Computed values

Within r²SCAN, MgHf3Ir4 (R-3m, no. 166) is found to have an imaginary part of the dielectric constant due to interband transitions at 0.5 eV of 45, an imaginary part of the dielectric constant due to interband transitions at 0.75 eV of 24, an imaginary part of the dielectric constant due to interband transitions at 1 eV of 16, an imaginary part of the dielectric constant due to interband transitions at 1.25 eV of 16, an imaginary part of the dielectric constant due to interband transitions at 1.5 eV of 17 and an imaginary part of the dielectric constant due to interband transitions at 2 eV of 13. Within r²SCAN, B2 TmIn is found to have an imaginary part of the dielectric constant due to interband transitions at 0.5 eV of 3.9, an imaginary part of the dielectric constant due to interband transitions at 0.75 eV of 13, an imaginary part of the dielectric constant due to interband transitions at 1 eV of 32, an imaginary part of the dielectric constant due to interband transitions at 1.25 eV of 44, an imaginary part of the dielectric constant due to interband transitions at 1.5 eV of 35 and an imaginary part of the dielectric constant due to interband transitions at 2 eV of 26. Fe3Co5 (Fmmm, no. 69) was studied in r²SCAN, where its imaginary part of the dielectric constant due to interband transitions at 3 eV equals 18 and its imaginary part of the dielectric constant due to interband transitions at 5 eV equals 4.8. Within r²SCAN, Y2ScCu4Si4 (Immm) is found to have an imaginary part of the dielectric constant due to interband transitions at 3 eV of 15 and an imaginary part of the dielectric constant due to interband transitions at 5 eV of 10.